DFT results

SrBr2 in Pbca was studied in the relaxation of a second structure type (r2SCAN), where its theoretical Kohn–Sham gap change on transformation to the rutile phase equals -0.14 eV and its volume difference of the rutile phase relative to the original structure equals 15.7 %.